Simulation summary

Sc₂CN (R3̄m) by DFT (LDA) => density of states N(E) averaged over approximately EF ± 0.2 eV 0.495 states/eV per atom, mean magnitude of the group velocity on the Fermi surface 4.293 10⁵ m/s, G_VRH 105.1 GPa, polycrystalline Young's modulus (Hill) 267.6 GPa, elastic modulus C11 325.0 GPa, elastic modulus C12 144.5 GPa
InAuSb₂ (P3m1) by DFT (PBE) => density of states N(E) averaged over approximately EF ± 0.2 eV 0.597 states/eV per atom, mean magnitude of the group velocity on the Fermi surface 5.791 10⁵ m/s
PdSe2 (Pa-3), started as Pbca by r2SCAN+rVV10 => density of states N(E) averaged over approximately EF ± 0.4 eV 0.538 states/eV per atom, G_VRH 18.63 GPa, polycrystalline Young's modulus (Hill) 52.55 GPa, elastic modulus C11 110.9 GPa, elastic modulus C12 91.42 GPa, elastic modulus C44 28.69 GPa
Te₂P₂O₉ (Cc) by DFT (PBEsol) => harmonic mean of the directional hole effective masses 2.431 m_0